Within WC, In<sub>6</sub>Ga<sub>2</sub>Bi (C2/m) (remark: doubtful) is found to have a D(E) averaged from about 0.2 eV below to about 0.2 eV above E<sub>F</sub> of 0.432 states/eV per atom. Nb6FeAs2 (P-62m) was studied in r²SCAN, where its D(E) averaged from about 0.2 eV below to about 0.2 eV above E<sub>F</sub> equals 0.691 states/eV per atom. Within HISS, TiTe (P4/nmm) is found to have a D(E) averaged from about 0.2 eV below to about 0.2 eV above E<sub>F</sub> of 0.338 states/eV per atom and an average Fermi velocity of 3.052 10⁵ m/s. A (100)-oriented surface of Ca<sub>2</sub>IrPdZn (Imm2) (4.2 Å thick) was studied in r²SCAN, where its D(E) averaged from about 0.2 eV below to about 0.2 eV above E<sub>F</sub> equals 0.540 states/eV per atom. Within HSEsol, a (100)-oriented surface of Zr<sub>2</sub>Ni<sub>2</sub>Sn (P4<sub>2</sub>/mnm) (7.0 Å thick) is found to have a D(E) averaged from about 0.2 eV below to about 0.2 eV above E<sub>F</sub> of 0.563 states/eV per atom. Within PBEsol, the (100) surface of Ta2Nb (I4/mmm) (11.5 Å film) is found to have a D(E) averaged from about 0.2 eV below to about 0.2 eV above E<sub>F</sub> of 1.167 states/eV per atom. A (110)-oriented surface of WCr<sub>8</sub> (I4/mmm) (6.1 Å thick) was studied in TASK, where its D(E) averaged from about 0.2 eV below to about 0.2 eV above E<sub>F</sub> equals 0.965 states/eV per atom. Within TASK, a (110)-oriented surface of TiTa<sub>2</sub> (I4/mmm) (11.6 Å thick) is found to have a D(E) averaged from about 0.2 eV below to about 0.2 eV above E<sub>F</sub> of 1.406 states/eV per atom. Within PBEsol, the (11-20) surface of Rh2Co3Ni (P3m1) (6.4 Å film) is found to have a D(E) averaged from about 0.2 eV below to about 0.2 eV above E<sub>F</sub> of 1.458 states/eV per atom, a spin polarization P close to the Fermi level of -35.77 % and a maximum spin magnetic moment on a single atom of 1.961 μB. Within BEEF-vdW, the (100) surface of YRu2Ge2 (I4/mmm) (6.3 Å film) is found to have a D(E) averaged from about 0.2 eV below to about 0.2 eV above E<sub>F</sub> of 0.736 states/eV per atom. A (100)-oriented surface of LaPtGa<sub>2</sub> (Cmcm) (8.7 Å thick) was studied in HSE06, where its D(E) averaged from about 0.2 eV below to about 0.2 eV above E<sub>F</sub> equals 0.516 states/eV per atom. A (10-10)-oriented surface of Y<sub>3</sub>Ag<sub>2</sub>Al (P-3m1) (17.5 Å thick) was studied in r2SCAN+SOC, where its D(E) averaged from about 0.2 eV below to about 0.2 eV above E<sub>F</sub> equals 0.685 states/eV per atom. Within r²SCAN, a (10-10)-oriented surface of BaTaSe<sub>3</sub> (P6<sub>3</sub>/mmc) (18.4 Å thick) is found to have a D(E) averaged from about 0.2 eV below to about 0.2 eV above E<sub>F</sub> of 0.313 states/eV per atom. Within LDA, a (110)-oriented surface of ZrNb<sub>4</sub>Mn<sub>5</sub> (P4/mmm) (6.5 Å thick) is found to have a D(E) averaged from about 0.2 eV below to about 0.2 eV above E<sub>F</sub> of 1.125 states/eV per atom, a spin polarization P close to the Fermi level of -39.57 % and a maximum spin magnetic moment on a single atom of 1.695 μB. The (001) surface of B19 VPt (Pmma) (9.5 Å film) was studied in BEEF-vdW, where its D(E) averaged from about 0.2 eV below to about 0.2 eV above E<sub>F</sub> equals 1.344 states/eV per atom. Within HSE06, the (11-20) surface of Hf2AsP (R3m) (9.1 Å film) is found to have a D(E) averaged from about 0.2 eV below to about 0.2 eV above E<sub>F</sub> of 0.317 states/eV per atom. The (110) surface of Rh7In3 (C2/m) (7.7 Å film) was studied in PBEsol, where its D(E) averaged from about 0.2 eV below to about 0.2 eV above E<sub>F</sub> equals 1.209 states/eV per atom. Within r²SCAN, a (110)-oriented surface of TiNb<sub>3</sub> (Fm-3m) (9.2 Å thick) is found to have a D(E) averaged from about 0.2 eV below to about 0.2 eV above E<sub>F</sub> of 1.514 states/eV per atom. A (100)-oriented surface of Sc<sub>4</sub>TiN<sub>4</sub> (I4/m) (13.9 Å thick) was studied in WC, where its D(E) averaged from about 0.2 eV below to about 0.2 eV above E<sub>F</sub> equals 0.450 states/eV per atom. Within PBEsol, a (001)-oriented film of Co<sub>2</sub>Ni (thickness ≈ 10 Å, indexed as {100} in the underlying cubic cell, Ru substituted for the outermost Co) (remark: doubtful) is found to have a D(E) averaged from about 0.2 eV below to about 0.2 eV above E<sub>F</sub> of 1.329 states/eV per atom and a spin polarization P close to the Fermi level of -25.36 %. Within HSE06, YbHg<sub>3</sub> (P6<sub>3</sub>/mmc) is found to have a D(E) averaged from about 0.2 eV below to about 0.2 eV above E<sub>F</sub> of 0.390 states/eV per atom. LaRu<sub>2</sub>GeSi (I4mm) was studied in HSE06, where its D(E) averaged from about 0.2 eV below to about 0.2 eV above E<sub>F</sub> equals 0.321 states/eV per atom. The (100) surface of Ti2TaGe2 (P4/mbm) (13.5 Å film) was studied in HSE03+SOC, where its D(E) averaged from about 0.2 eV below to about 0.2 eV above E<sub>F</sub> equals 0.600 states/eV per atom. The (11-20) surface of SrMgAg2Zn2 (P-3m1) (4.5 Å film) was studied in HSE06 (remark: doubtful), where its D(E) averaged from about 0.2 eV below to about 0.2 eV above E<sub>F</sub> equals 0.372 states/eV per atom. Within HISS, CaPdAuGa2 (P4/nmm) is found to have a D(E) averaged from about 0.2 eV below to about 0.2 eV above E<sub>F</sub> of 0.355 states/eV per atom. Within AM05, the (11-20) surface of Sc2AuGa3 (P3m1) (6.5 Å film) is found to have a D(E) averaged from about 0.2 eV below to about 0.2 eV above E<sub>F</sub> of 0.790 states/eV per atom. Within rev-vdW-DF2, TiIr<sub>4</sub>Al<sub>5</sub> (P4/mmm) is found to have a D(E) averaged from about 0.2 eV below to about 0.2 eV above E<sub>F</sub> of 0.269 states/eV per atom. The (100) surface of Fe4Co3Pd (I4/mmm) (7.7 Å film) was studied in HSE06, where its D(E) averaged from about 0.2 eV below to about 0.2 eV above E<sub>F</sub> equals 0.234 states/eV per atom, its spin polarization P close to the Fermi level equals -15.56 % and its maximum spin magnetic moment on a single atom equals 3.349 μB. A (001)-oriented film of Zr<sub>3</sub>Se<sub>4</sub> (approximately 12 Å thick) was studied in r²SCAN, where its D(E) averaged from about 0.2 eV below to about 0.2 eV above E<sub>F</sub> equals 0.313 states/eV per atom. A (010)-oriented surface of HfW<sub>2</sub>RuO<sub>8</sub> (Cmm2) (10.3 Å thick) was studied in r²SCAN, where its D(E) averaged from about 0.2 eV below to about 0.2 eV above E<sub>F</sub> equals 0.369 states/eV per atom. Within r²SCAN, LiRuO<sub>3</sub> (R3c) is found to have a D(E) averaged from about 0.2 eV below to about 0.2 eV above E<sub>F</sub> of 0.570 states/eV per atom. Within LDA, Cs<sub>4</sub>CaF<sub>5</sub> (I4/m) is found to have a D(E) averaged from about 0.2 eV below to about 0.2 eV above E<sub>F</sub> of 0.140 states/eV per atom.